a Ga vacancy near the interface of HfO2 on GaAs(110) (7.1 Å into the GaAs from interface 2, the lower (110) face of GaAs against HfO2, at a site bonded to 4 As) was studied in HISS (remark: one site in one model; shallow levels aren't counted; the defect moves or rebonds away from this site), where its stable charge with the Fermi level at the VBM of GaAs equals 3 e and its stable charge with the Fermi level at the CBM of GaAs equals -3 e. a missing As atom near the Al₂O₃/GaAs(001) interface, As-terminated on the GaAs side (9.4 Å into the GaAs from interface 1, the upper As-terminated (001) face of GaAs against Al2O3, at a site bonded to 4 Ga) was studied in HISS (remark: one site in one model; shallow levels aren't counted; the defect moves or rebonds away from this site), where its stable charge with the Fermi level at the VBM of GaAs equals 3 e and its stable charge with the Fermi level at the CBM of GaAs equals -3 e. an As vacancy near the pseudomorphic Al₀.₂₅Ga₀.₇₅As/GaAs(001) interface (at a depth of 2.1 Å in the Al₀.₂₅Ga₀.₇₅As from interface 1, with 1 Al + 3 Ga as nearest neighbors) was studied in HSE06 (remark: one site in one model; shallow levels aren't counted), where its stable charge with the Fermi level at the VBM of GaAs equals 1 e and its stable charge with the Fermi level at the CBM of GaAs equals -3 e.